Computed values

* Co2ZnIn5 [P42/m]: r²SCAN Curie temperature 136 K, spin-wave stiffness 1070 meV Å², exchange stiffness A 2.7 pJ/m
* Zr6MnSi2 [P-62m, no. 189]: r²SCAN Curie temperature 289 K, molecular-field ordering temperature 442 K, paramagnetic Curie temperature θ_p 442 K, spin-wave stiffness 575 meV Å², exchange stiffness A 2.8 pJ/m
* Sc4Co2In5 [P2/m]: r²SCAN Curie temperature 296 K, magnon bandwidth W 697 meV
* CaEu(OH)2Br2 [P3m1, no. 156]: r²SCAN+U Curie temperature 4.7 K, molecular-field ordering temperature 9.6 K, paramagnetic Curie temperature θ_p 9.6 K, magnon bandwidth W 1.1 meV
* Ba3YIr2O9 [P63/mmc, no. 194]: r²SCAN Curie temperature 17 K, magnon bandwidth W 78 meV
* Ti5NbSb2 [P-4m2, no. 115]: r²SCAN Curie temperature 238 K, molecular-field ordering temperature 314 K, paramagnetic Curie temperature θ_p 310 K, spin-wave stiffness 310 meV Å², exchange stiffness A 3.8 pJ/m
* MgTi2V [P4/mmm, no. 123]: r²SCAN Curie temperature 184 K, molecular-field ordering temperature 281 K, paramagnetic Curie temperature θ_p 281 K
* Ba3AlSn2O9 [P-3m1, no. 164]: r²SCAN Curie temperature 79 K
* TiHg2Cd [P4/mmm]: r²SCAN Curie temperature 92 K, molecular-field ordering temperature 110 K, paramagnetic Curie temperature θ_p 110 K, magnon bandwidth W 126 meV
* Zr4MnRu3 [P4/mmm]: r²SCAN Curie temperature 970 K, molecular-field ordering temperature 1340 K, paramagnetic Curie temperature θ_p 1340 K, magnon bandwidth W 556 meV
* ScMg2Co [P4mm]: r²SCAN Curie temperature 331 K, molecular-field ordering temperature 461 K, paramagnetic Curie temperature θ_p 461 K, magnon bandwidth W 360 meV
* ZnFe2O4 [R3m]: r²SCAN Curie temperature 332 K, molecular-field ordering temperature 623 K, spin-wave stiffness 103 meV Å², exchange stiffness A 2.8 pJ/m [experimental value: ZnFe2O4 (Fd-3m): Curie temperature = 60 °C (rapidly quenched, otherwise nonmagnetic)]
* Mg2Rh3Te [P-3m1, no. 164]: r²SCAN Curie temperature 153 K, molecular-field ordering temperature 201 K, paramagnetic Curie temperature θ_p 201 K, spin-wave stiffness 878 meV Å², exchange stiffness A 3.4 pJ/m
* Sr3ScV2O9 [P-3m1, no. 164]: r²SCAN Curie temperature 234 K
* CaY3Mg4 [P4/mmm, no. 123]: r²SCAN Curie temperature 38 K, molecular-field ordering temperature 45 K, paramagnetic Curie temperature θ_p 20 K, magnon bandwidth W 148 meV
* CaEu(OH)2I2 [Cm, no. 8]: r²SCAN+U Curie temperature 1.3 K, molecular-field ordering temperature 1.8 K, paramagnetic Curie temperature θ_p 1.8 K, magnon bandwidth W 0.21 meV, spin-wave stiffness 0.68 meV Å², exchange stiffness A 0.01 pJ/m
* CuFeCr4Se4S4 [F-43m, no. 216]: r²SCAN Curie temperature 162 K, paramagnetic Curie temperature θ_p -276 K, magnon bandwidth W 64 meV, spin-wave stiffness 122 meV Å², exchange stiffness A 1.3 pJ/m [experimental value: Cu0.5Fe0.5Cr2S2Se2 (alloy, spinel, Fd-3m): Curie temperature = 290 K (polycrystal, measured at 5 kOe)]
* Cs2CrCl4 [I4/mmm, no. 139]: r²SCAN Curie temperature 233 K, molecular-field ordering temperature 525 K, paramagnetic Curie temperature θ_p 525 K, magnon bandwidth W 132 meV, spin-wave stiffness 83 meV Å², exchange stiffness A 0.62 pJ/m [experimental value: Curie temperature = 58 K (K2NiF4 type, approximate)]
* Zr3FeZn2 [Cmmm, no. 65]: r²SCAN Curie temperature 470 K, magnon bandwidth W 343 meV
* Ti2RuAl3 [P63/mmc, no. 194]: r²SCAN Curie temperature 31 K, molecular-field ordering temperature 54 K, paramagnetic Curie temperature θ_p 54 K
* IrPd2Pt [P4mm]: r²SCAN Curie temperature 124 K, molecular-field ordering temperature 159 K, paramagnetic Curie temperature θ_p 159 K, magnon bandwidth W 154 meV, spin-wave stiffness 367 meV Å², exchange stiffness A 2.4 pJ/m
* HfTiZnIn [P4mm]: r²SCAN Curie temperature 151 K, molecular-field ordering temperature 264 K, paramagnetic Curie temperature θ_p 264 K
* La5Si2As2 [Cmce, no. 64]: r²SCAN Curie temperature 44 K, molecular-field ordering temperature 60 K, paramagnetic Curie temperature θ_p 60 K, magnon bandwidth W 50 meV
* Fr2EuP2O7 [C2/c, no. 15]: r²SCAN+U Curie temperature 0.30 K, molecular-field ordering temperature 0.45 K, paramagnetic Curie temperature θ_p 0.45 K, magnon bandwidth W 0.050 meV, spin-wave stiffness 0.15 meV Å², exchange stiffness A 0.00 pJ/m
* Ti4Nb2In [C2/m, no. 12]: r²SCAN Curie temperature 267 K, molecular-field ordering temperature 532 K, paramagnetic Curie temperature θ_p 529 K, magnon bandwidth W 643 meV
* Bi2ZnRhO6 [R3]: r²SCAN Curie temperature 136 K, spin-wave stiffness 278 meV Å², exchange stiffness A 0.86 pJ/m
* AlCrV2O6 [R3, no. 146]: r²SCAN Curie temperature 179 K, magnon bandwidth W 114 meV, spin-wave stiffness 577 meV Å², exchange stiffness A 2.4 pJ/m
* CrMoO4 [Cmmm, no. 65]: r²SCAN+U Curie temperature 178 K, paramagnetic Curie temperature θ_p 159 K, spin-wave stiffness 91 meV Å², exchange stiffness A 2.3 pJ/m
* Gd2Mo2O7 [I41/a, no. 88]: r²SCAN+U Curie temperature 146 K [experimental value: Gd2Mo2O7 (pyrochlore, Fd-3m): Curie temperature = 78 K]
* LaNiIrGe2 [I-4m2, no. 119]: r²SCAN Curie temperature 142 K, spin-wave stiffness 649 meV Å², exchange stiffness A 2.4 pJ/m
* VNi2Pd6 [C2/m, no. 12]: r²SCAN Curie temperature 303 K, molecular-field ordering temperature 333 K, paramagnetic Curie temperature θ_p 333 K, magnon bandwidth W 147 meV
* Ruddlesden-Popper Ba2RuO4: r²SCAN Curie temperature 120 K, molecular-field ordering temperature 415 K, magnon bandwidth W 368 meV